tetragonal Ta5Te2 (tantalum telluride) (I4/mmm) was studied in OFR2, where its near-Fermi-level density of states (DOS, window half-width ≈ 0.2 eV) equals 0.701 states/eV per atom.
Within DFT (PBEsol), tetragonal SmAsSe (P4/nmm) ((001)-plane biaxial strain: -2.4%) is found to have a near-Fermi-level density of states (DOS, window half-width ≈ 0.2 eV) of 2.793 states/eV per atom, a spin polarisation near the Fermi level of 89.05 %, a maximum local spin moment of 5.183 μB, an E_strained − E_unstrained of 13.35 meV/atom and a mean in-plane stress σ_∥ (positive = tensile) of -3.985 GPa.
Within DFT (PBEsol), orthorhombic Mg-Ru-Cu-Zn compound MgRuCuZn (Pmmm) is found to have a near-Fermi-level density of states (DOS, window half-width ≈ 0.2 eV) of 0.437 states/eV per atom and an average v_F of 4.246 10⁵ m/s.
tetragonal MgAl2GeN4 (I-42m) was studied in SG4 (remark: doubtful), where its harmonic average of the effective mass of holes over crystal directions equals 0.700 m₀.
Within HSE06 hybrid DFT, tetragonal Sr3TiFe2O9 (strontium titanium iron oxide) (P4/mmm) (+1.6% uniaxial deformation along [110], cell otherwise fixed) is found to have a calculated energy gap of 0.00 eV.
CaFeO2 (P4/mmm) was studied in DFT-LDA, where its magnetization M equals 0.75 μB/atom.
Within optB86b-vdW, tetragonal PbCdSe2 (lead cadmium selenide) (P4/mmm) is found to have a near-Fermi-level density of states (DOS, window half-width ≈ 0.2 eV) of 0.564 states/eV per atom.
trigonal PbMg2SeTe2 (P3m1) (under 2 GPa pressure) was studied in vdW-DF3-opt2, where its calculated direct gap E_g,dir equals 1.053 eV.
trigonal CsRbMgCrH6 (P3m1) (ferromagnetic (10-11) sheets with alternating magnetization) was studied in r2SCAN+rVV10, where its average volume per atom equals 16.4 A^3/atom.
austenite (Fe) (-1% [110] uniaxial strain) was studied in r2SCAN meta-GGA (remark: doubtful: the cells may be in different spin or electronic states, so their differences needn't come from the stated change), where its min. Fe–1NN distance equals 2.446 Å.
Within HSE06 hybrid DFT, Ca3Ga3Si2SbO14 (P321) (-1.5% biaxial strain in the (0001) plane) is found to have an average volume per atom of 12.2 A^3/atom.
hexagonal ZnTe (zinc telluride) (P6422) (-3.6% equibiaxial strain in (11-20), other strain components zero) was studied in Stillinger-Weber (force field) (remark: doubtful: it relaxed to a cell whose proportions differ from the given one's by over 8%), where its E_strained − E_unstrained equals 68.42 meV/atom and its mean in-plane stress σ_∥ (positive = tensile) equals -13.20 GPa.